At the DFT-r2SCAN level, hydrogen interstitial in low-density a-InGaZnO$_4$ with a density of 5.24 g cm⁻³ (charge -1, as a hydroxyl whose O is bonded to Zn at 2.05 Å, In at 2.15 Å, with the next O 2.09 Å from H) (remark: a learned potential made the glass; this method's wavenumbers just missed their lab check) shows a ν_O-H (harmonic) of 3630 cm⁻¹, an O-H bond length of 0.971 Å and a Q$_B$(H) of 0.59 e.
At the DFT-r2SCAN level, H_i defect in amorphous In-Ga-Zn oxide, cation ratio In:Ga:Zn = 2:1:1 (charge -1, as a hydroxyl whose O is bonded to Ga at 1.89 Å, In at 2.27 Å, In at 2.37 Å, with the next O 1.51 Å from H) (remark: a learned potential made the glass; this method's wavenumbers just missed their lab check) shows a ν_O-H (harmonic) of 2746 cm⁻¹, an O-H bond length of 1.010 Å and a Q$_B$(H) of 0.62 e.
According to DFT-r2SCAN, H_i defect in amorphous In-Ga-Zn oxide, cation ratio In:Ga:Zn = 10:1:1 (charge -1, as a hydroxyl whose O is bonded to Ga at 2.01 Å, In at 2.12 Å, In at 2.49 Å, with the next O 1.56 Å from H) (remark: a learned potential made the glass; this method's wavenumbers just missed their lab check) has a ν_O-H (harmonic) of 2984 cm⁻¹, an O-H bond length of 0.998 Å and a Q$_B$(H) of 0.62 e.
At the DFT-r2SCAN level, H interstitial in amorphous In-Zn-O (In:Zn = 1:5) (charge -1, as a hydroxyl whose O is bonded to Zn at 2.00 Å, Zn at 2.01 Å, Zn at 2.02 Å, with the next O 1.52 Å from H) (remark: a learned potential made the glass; this method's wavenumbers just missed their lab check) shows a ν_O-H (harmonic) of 2602 cm⁻¹, an O-H bond length of 1.021 Å and a Q$_B$(H) of 0.62 e.
According to DFT-r2SCAN, H_i defect in amorphous In-Ga-Zn oxide, cation ratio In:Ga:Zn = 2:2:1 (charge +1, as a hydroxyl whose O is bonded to Zn at 1.99 Å, In at 2.07 Å, with the next O 1.85 Å from H) (remark: a learned potential made the glass; this method's wavenumbers just missed their lab check) has a ν_O-H (harmonic) of 3496 cm⁻¹, an O-H bond length of 0.976 Å and a Q$_B$(H) of 0.60 e.
At the DFT-r2SCAN level, interstitial H in amorphous In-Ga-Zn oxide (In:Ga:Zn = 3:2:1) (charge -1, as a hydroxyl whose O is bonded to In at 2.14 Å, In at 2.20 Å, with the next O 1.53 Å from H) (remark: a learned potential made the glass; this method's wavenumbers just missed their lab check) shows a ν_O-H (harmonic) of 2958 cm⁻¹, an O-H bond length of 1.001 Å and a Q$_B$(H) of 0.60 e.